Simulation summary

crystal, space group, functional, formation energy [eV per atom]
potassium sodium erbium iodide (KNa2ErI6), No. 5, r²SCAN+rVV10, -1.54